DFT results

We ran r²SCAN on a C_{i} center in beta-Si3N4 (charge +1, C1 symmetry, local vibrational mode: the 2nd highest of 2, mostly of atoms other than the defect's C, in a phonon gap) (remark: may lie within the host's longitudinal optical band) and found that its share of the mode's kinetic energy (on an N 1.53 Å from the defect's C) is 0.42, its share of the mode's kinetic energy (on the defect's C) is 0.06, its share of the mode's kinetic energy (on an N 1.36 Å from the defect's C) is 0.05 and its share of the mode's kinetic energy (on a Si 1.82 Å from the defect's C) is 0.03.

We ran PBE0-D3(BJ)//ωB97X-D3(BJ) on the gas-phase ion-pair formation e⁻ + CHClBr2 → CClBr2⁺ + H⁻ + e⁻ (remark: not checked against measurements) and found that its thermochemical threshold energy at 0 K is 11.08 eV.

When a nearest-neighbor Mg_{Si}–H_{i} pair in alpha-quartz SiO2 (P3221) (net spin 0 μB at charge +1 and 1 μB at charge 0, in a metastable form at charge +1) is calculated with DD-r²SCAN (remark: it has rearranged away from the named sites; a lower electronic state was found; such values missed their lab check), the vertical emission energy if radiative (electron capture at charge +1) is 2.04 eV and the vertical photoionization energy (hole release from charge +1) is 8.54 eV.

When Cl_O in amorphous In-Zn oxide (In:Zn = 5:1) (at an O site originally bonded to In at 2.10 Å, In at 2.11 Å, In at 2.15 Å, Fermi level at the conduction band minimum, against ½Cl2 and ½O2) is calculated with HSE (remark: a learned potential made the glass; not checked against measurements; one site in one model; may include the glass's own relaxation; includes a lasting rearrangement of the glass), the formation energy (charge -1) is 4.18 eV.

When an O atom (bonded to 1 In, 1 Ga and 1 Zn; 3.79 Å from the defect) at an O vacancy (charge 0; the missing O was bonded to 1 Ga and 2 Zn; nearest metals Ga at 1.6 Å, Zn at 1.7 Å, Zn at 2.1 Å, Zn at 2.9 Å and Ga at 3.0 Å) in reduced-density amorphous InGaZnO4 (ρ = 5.24 g cm⁻³) is calculated with r²SCAN (remark: not checked against measurements; a learned potential made the glass; includes a lasting rearrangement of the glass; with the core hole its sign may differ), the initial-state O 1s binding-energy shift (relative to its element's mean in the defect-free film) is 0.14 eV and the initial-state O 1s binding-energy shift (relative to the same atom without the defect) is 0.38 eV.

When the reaction AlH2(acac)* → AlH(acac)* + H* on Al/Co-terminated CoAl(110) (acac: acetylacetonate) is calculated with RPBE//rev-vdW-DF2 (remark: this method puts whole depositions too far uphill), the reaction energy (each species adsorbed separately) is -0.11 eV.

We ran rev-vdW-DF2//r²SCAN+rVV10 on the reaction [C7H5O]* + Ru(EtCp)2 → EtCp* + [C7H5O]Ru(EtCp)* (Ru(EtCp)2 = bis(ethylcyclopentadienyl)ruthenium) at a full inhibitor layer of benzaldehyde (bound by benzaldehyde → C7H5O* + ½ H2; 2.5 per nm²), less one molecule per cell, on clean ruthenium (0001) surface (1.57 nm² cell) (remark: not checked against measurements) and found that its transition-state energy (relative to the separated reactants) is 1.92 eV, its activation barrier (from the adsorbed state) is 2.96 eV and its reaction energy (from the separated reactants to the adsorbed products) is 0.95 eV.

When Pca2₁ Hf0.5Zr0.5O2 with 6.25% Ni on cation sites, compensated by vacancies on 3.12% of O sites (stress-free, one quasi-random Hf15Zr15Ni2O62 cell, single domain, axis 1 the long one and 3 along the polarization as counted from fluorite) is calculated with HSE (remark: not checked against measurements), the elastic constant C44 is 79 GPa, the elastic constant C55 is 73 GPa and the elastic constant C66 is 102 GPa.

We ran RPBE//rev-vdW-DF2 on Mo(cyclo[CCHCHCHCH]) adsorbed on Si-terminated tetragonal MoSi2(112) (remark: the same calculation in rev-vdW-DF2 missed its lab check) and found that its formation energy (against Mo(s), CH4(g) and H2(g)) is 5.21 eV.

We ran rev-vdW-DF2 on Ir(111) slab with a CH3C adsorbate layer (1.03 nm² cell) and found that its work function (1.0 per nm²) is 5.28 eV, its mean Bader charge per adsorbate (1.0 per nm²) is -0.21 e, its work function (2.9 per nm²) is 4.56 eV, its mean Bader charge per adsorbate (2.9 per nm²) is -0.23 e, its work function (3.9 per nm²) is 4.30 eV and its mean Bader charge per adsorbate (3.9 per nm²) is -0.25 e.

When a Cr_{i} center in ordered Ge0.25Si0.75 (P-4m2) (an ordered alloy, in the growth that favours it most, with chemical potentials relative to the elements of -0.79 eV for Cr) is calculated with r²SCAN with HSE06 band edges (remark: a lower state may be missing; not checked against measurements), the formation energy with Fermi level at valence band top (charge +2) is 2.19 eV, the formation energy with Fermi level at valence band top (charge +1) is 2.00 eV, the formation energy with Fermi level at valence band top (charge 0) is 2.90 eV and the formation energy with Fermi level in mid gap is 2.46 eV.

We ran r²SCAN-D4//ωB97X-D3(BJ) on gaseous InF3(CO) (name: carbonyltrifluoroindium) (remark: not checked against measurements) and found that its vertical ionization energy is 12.36 eV, its adiabatic ionization energy (the cation is rearranged) is 11.25 eV and its vertical electron affinity is 0.92 eV.

We ran r²SCAN on the Al vacancy on Li-terminated L12 Al3Li(100) (top atoms shifted to the lowest form found in the cut's own cell) (remark: not checked against measurements; this form of the face wouldn't be stable in equilibrium) and found that its Vineyard attempt frequency is 26 THz and its magnitude of the saddle's imaginary frequency is 2.5 THz.

When a Ta_{i} center in 4H-SiC (net spin 1 μB at charge +4 and 0 μB at charge +3) is calculated with r²SCAN (remark: the same atoms are lower as another defect; an unsure charge correction; one charge would lose its carrier to a band; such barriers missed their lab check, and real ones can be far lower), the classical capture barrier from the configuration-coordinate curves (hole capture at charge +3) is 0.16 eV and the Marcus capture barrier (hole capture at charge +3) is 0.16 eV.

We ran r²SCAN on Ni diffusion by exchange with a vacancy in TaC (Fm-3m) (on C's site, paired with a vacancy of C) (remark: not checked against measurements; activation energies built on it missed their lab check) and found that its migration barrier (in all three dimensions) is 2.74 eV and its top of the highest hop in which the guest moves (above the lowest guest-vacancy pair) is 2.16 eV.

When the outward N diffusion step at the Al3Sc(111) surface terminated by Al and Sc (the most weakly bound atom of an adsorbed layer of 4.6 N atoms/nm² (4 per cell), with the others left on the surface, from its most stable site 2.15 to 4.3 Å deep to that up to 2.15 Å deep) is calculated with RPBE on rescaled rev-vdW-DF2 geometries (remark: not checked against measurements), the overall barrier (without zero-point energy) is 0.96 eV.

We ran r²SCAN+rVV10 on TaCl5 adsorbed on Ge(100)-(2×1), with one Cl on each dimer atom (coverage 0.78 per nm², intact) and found that its net Bader charge on the adsorbate is -0.06 e and its vacuum level shift on adsorption is 0.09 eV.

We ran ωB97M(2)//PBE0-D3(BJ) on the gas-phase reaction BH2(OEt) → BH2(OH) + C2H4 (remark: not checked against measurements) and found that its reaction enthalpy at 298 K is 65.6 kJ/mol.

When an O atom (bonded to 1 In and 3 Zn; 3.87 Å from the defect) at an O vacancy (charge +2; the missing O was bonded to 4 Zn; nearest metals Zn at 1.9 Å, Zn at 2.3 Å, Zn at 2.3 Å, Zn at 2.6 Å and Zn at 3.1 Å) in amorphous In-Zn oxide (In:Zn = 1:5) is calculated with r²SCAN (remark: such values missed their lab check; a learned potential made the glass), the quadrupole coupling C_Q of ¹⁷O is 1.91 MHz and the field-gradient asymmetry η is 0.89.

We ran optB88-vdW//rev-vdW-DF2 on CH3CH2C* → CH3CHC* + H* on Ni(111) (remark: the same calculation in rev-vdW-DF2 missed its lab check) and found that its activation barrier from the adsorbed reactant is 0.90 eV.

When splitting of chemisorbed CHCHNH2 into adsorbed CHCHNH and a hydrogen adatom on Si-terminated NiSi2(111) is calculated with rev-vdW-DF2 (remark: not checked against measurements), the reaction energy (each species adsorbed separately) is -0.41 eV.

When InP:Be (F-43m, N_Be = 7.3×10²⁰ cm⁻³, 3.7% of In sites) (periodic array of neutral dopants, at the undoped r2SCAN+rVV10 lattice, no spin-orbit coupling) is calculated with TASK on r²SCAN geometries (remark: not checked against measurements), the Fermi level below the valence band edge is 0.195 eV and the Fermi level below the conduction band edge is 2.017 eV.

When TiO2 (rutile phase, 16-f.u. supercell, 1 Ti replaced with Si) (stress-free, space group Fmmm, the ideal rutile cell's axes a ≤ b) is calculated with DFT-LDA (remark: not checked against measurements; functionals disagree on whether it's polar; undoped rutile TiO2 comes out much too soft; includes local shifts around the defects), the ionic polarization from formal charges is 0.0 μC/cm².

We ran harmonic transition-state theory on optB88-vdW//rev-vdW-DF2 on the reaction Ir(PF3)* → Ir* + PF3* on Si-terminated IrSi(011) (axes b < a < c) (remark: the same calculation in rev-vdW-DF2 missed its lab check on barriers) and found that its log10 of the forward rate constant in s⁻¹ (200 °C) is -6.5, its log10 of the forward rate constant in s⁻¹ (300 °C) is -3.2, its log10 of the forward rate constant in s⁻¹ (400 °C) is -0.9 and its log10 of the backward rate constant in s⁻¹ (300 °C, per site at unit coverages) is 4.5.

When the etch step (*Si)GeH2F + HF(g) + H2O(g) → *SiH + GeH2F2(g) + H2O(g) (HF breaking the last Ge-Si back bond, with H2O as the proton's relay) on Si(111), with one H on each top Si atom (1.15 nm² cell) is calculated with RPBE//r²SCAN+rVV10 (remark: r2SCAN+rVV10 missed its lab check on barriers), the activation barrier (from the adsorbed state) is 2.23 eV, the transition-state energy (relative to the separated reactants) is 1.86 eV and the reverse barrier (from the adsorbed products) is 2.17 eV.

When substitutional zinc (Zn_Hf) near the interface in an amorphous HfO2-on-In3GaZn2O8 stack, both layers amorphous (5.8 Å into the amorphous HfO2 from interface 2, at a site bonded to 6 O) is calculated with HSE (remark: one site in one model; this method missed its lab check), the isotropic O-17 hyperfine coupling of the atom with the most spin (charge state -1) is -49.9 MHz.

We ran r²SCAN on O vacancy in the vicinity of the a-InGa3Zn2O8/a-HfO2 interface (0.7 Å into the amorphous InGa3Zn2O8 from interface 1, total charge +2, reaction: H in the O vacancy + H on a nearby anion → the vacancy + H2) (remark: one path at one site in one model; the H2 is bound to the site; the end is hardly a minimum; not checked against measurements) and found that its reverse barrier is 0.01 eV.

We ran B2GP-PLYP-D3(BJ)//ωB97X-D3(BJ) on the gas-phase dissociative ionization e⁻ + CH2SiMe3 → SiMe3 + CH2⁺ + 2 e⁻ (parent molecule: trimethylsilylmethyl radical) (remark: not checked against measurements) and found that its thermochemical threshold energy at 0 K is 14.56 eV.

When the gas-phase reaction Hf(NMe2)3(StBu) → Hf(NMe2)3 + StBu is calculated with a collision-limit estimate on ωB97M(2)//PBE0-D3(BJ) (remark: not checked against measurements), the log10 of an upper bound on the high-pressure rate constant in s⁻¹ (200 °C) is -24.9, the log10 of an upper bound on the high-pressure rate constant in s⁻¹ (300 °C) is -17.1 and the log10 of an upper bound on the high-pressure rate constant in s⁻¹ (400 °C) is -11.6.

We ran r²SCAN on an O atom (bonded to 2 Ga and 1 Zn; 3.62 Å from the defect) at an O vacancy (charge +2; the missing O was bonded to 2 Ga and 2 Zn; nearest metals Ga at 2.5 Å, Zn at 2.6 Å, Zn at 3.0 Å, Ga at 3.1 Å and Zn at 3.1 Å) in Ga-Zn-O in the amorphous phase (Ga:Zn at. ratio 1:1) (remark: not checked against measurements; a learned potential made the glass; without the cell's charged background, about 0.2 eV higher per unit of positive charge; with the core hole its sign may differ) and found that its initial-state O 1s binding-energy shift (relative to its element's mean in the defect-free film) is 0.82 eV and its initial-state O 1s binding-energy shift (relative to the same atom without the defect) is 0.43 eV.

When dissociative electron attachment to gas-phase GeCl3(NH2) yielding GeCl2(NH2)⁻ + Cl is calculated with PBE0-D3(BJ)//ωB97X-D3(BJ) (remark: not checked against measurements), the thermochemical threshold energy at 0 K is 0.81 eV.

We ran CCSD(T)//PBE0-D3(BJ) on the gas-phase reaction Pd(acac)2 + H2 → PdH(acac) + Hacac (acac: acetylacetonato) (remark: not checked against measurements) and found that its reaction enthalpy at 298 K is 151.5 kJ/mol.